According to HSE06 on r²SCAN geometries, a Ga atom (bonded to 5 O; 2.46 Å from the defect) at an O vacancy (charge +2; the missing O was bonded to 1 In, 2 Ga and 1 Zn; nearest metals In at 2.4 Å, Ga at 2.5 Å, Zn at 2.7 Å, Ga at 2.8 Å and Zn at 3.2 Å) in amorphous In-Ga-Zn oxide (In:Ga:Zn = 1:4:1) (remark: such values missed their lab check; a learned potential made the glass; includes a lasting rearrangement of the glass; the sign means little, as η is near 1) has a quadrupole coupling C_Q of ⁷¹Ga of 19.1 MHz.

At the HSE06 on r²SCAN geometries level, a Ga atom (bonded to 4 O; 2.87 Å from the defect) at an O vacancy with one H 2.6 Å away (charge -1; as H on metal; the missing O was bonded to 3 In; the metals nearest to the vacant site are In at 1.5 Å, In at 2.0 Å, In at 2.3 Å, Ga at 3.1 Å and Zn at 3.2 Å) in amorphous In-Ga-Zn oxide (In:Ga:Zn = 2:3:1) (remark: such values missed their lab check; a learned potential made the glass; metals trap two of the electrons, and in HSE06 such forms are almost never as stable as charge +1) shows a quadrupole coupling C_Q of ⁷¹Ga of -16.1 MHz.

According to LAK on r²SCAN geometries, a Ga atom (bonded to 4 O; to 5 O without the defect; 2.47 Å from the defect) at an O vacancy holding one H (charge +1; as H on metal; the missing O was bonded to 2 Ga and 1 Zn; nearest metals Ga at 2.1 Å, Zn at 2.4 Å, Ga at 2.5 Å, Ga at 2.6 Å and Zn at 3.2 Å) in a-GaZnO (Ga:Zn = 2:1) (remark: such values missed their lab check; a learned potential made the glass) has a quadrupole coupling C_Q of ⁷¹Ga of 14.8 MHz.

According to HSE06 on r²SCAN geometries, a Ga atom (bonded to 4 O; 3.75 Å from the defect) at an O vacancy (charge 0; the missing O was bonded to 3 Ga; nearest metals Ga at 1.6 Å, Ga at 1.6 Å, Ga at 2.9 Å, Zn at 3.7 Å and Ga at 3.7 Å) in a-GaZnO (Ga:Zn = 5:1) (remark: such values missed their lab check; a learned potential made the glass) has a quadrupole coupling C_Q of ⁷¹Ga of 20.0 MHz.

At the r2SCAN meta-GGA level, a Ga atom (bonded to 4 O at 1.82 to 1.93 Å) in a-InGaO (In:Ga = 1:5) (defect-free, melt-quenched sample 8) (remark: such values missed their lab check; a learned potential made the glass) shows a quadrupole coupling C_Q of ⁷¹Ga of 33.9 MHz and a field-gradient asymmetry η of 0.46.

According to LAK on r²SCAN geometries, a Ga atom (bonded to 4 O; 3.26 Å from the defect) at an O vacancy (charge 0; the missing O was bonded to 1 Ga and 2 Zn; nearest metals Ga at 1.4 Å, Zn at 1.5 Å, Zn at 1.8 Å, Ga at 3.3 Å and Ga at 3.4 Å) in a-GaZnO (Ga:Zn = 1:1) (remark: such values missed their lab check; a learned potential made the glass) has a quadrupole coupling C_Q of ⁷¹Ga of 22.6 MHz.

At the r2SCAN meta-GGA level, a Ga atom (bonded to 5 O; 3.63 Å from the defect) at an O vacancy holding two H (charge +2; as one H on metal and a hydroxyl; the missing O was bonded to 3 Ga; nearest metals Ga at 1.8 Å, Ga at 1.8 Å, Ga at 2.3 Å, Ga at 2.9 Å and Ga at 3.3 Å) in amorphous Ga2O3 (remark: such values missed their lab check; a learned potential made the glass) shows a quadrupole coupling C_Q of ⁷¹Ga of 18.9 MHz and a field-gradient asymmetry η of 0.59.

At the HSE06 on r²SCAN geometries level, a Ga atom (bonded to 5 O; 3.77 Å from the defect) at an O vacancy with one H 3.6 Å away (charge -1; as H on metal; the missing O was bonded to 1 In and 2 Ga; the metals nearest to the vacant site are In at 1.5 Å, Ga at 1.7 Å, In at 2.5 Å, Ga at 3.0 Å and Ga at 3.3 Å) in a-InGaO (In:Ga = 1:2) (remark: such values missed their lab check; a learned potential made the glass; metals trap two of the electrons, and in HSE06 such forms are almost never as stable as charge +1) shows a quadrupole coupling C_Q of ⁷¹Ga of -24.1 MHz.